Simulation summary

formula; system; method; isotropic ¹⁴N hyperfine coupling a [MHz]; axial ¹⁴N hyperfine coupling b (A∥ = a + 2b) [MHz]; quadrupole coupling eQVzz/h of ¹⁴N [MHz]; field-gradient asymmetry η; net spin on the atom (in its Voronoi cell) [electrons]; net s spin on the atom (in its PAW sphere) [electrons]
aluminum nitride; Ti substituting for Al adjacent to S substituting for N, charge 0, spin 1, about C3v symmetry, nucleus: N with 3 Al at 1.84 to 1.86 Å and 1 Ti at 2.04 Å, 2.04 Å from the atom with the most spin, mean of 3 alike; DFT-HSE06; -1.80; 0.84; -0.90; 0.44; 0.039; -0.001